Compound & Space group & Method & Result \\
\hline
Rb$_{3}$AsO$_{3}$S & P2$_{1}$/m & DFT-r2SCAN & effective electron mass at 9° to the [10$\bar{1}$] direction 0.37 m₀; electron effective mass along b 0.49 m₀; effective electron mass at 9° to the [101] direction 0.51 m₀ \\
NaYMnWO$_{6}$ & P2$_{1}$ & r2SCAN+U & electron effective mass along b 5.7 m₀; conduction-band effective mass at 20° from the a axis 16 m₀; m$_{e}$* (20° from c*) 22 m₀ \\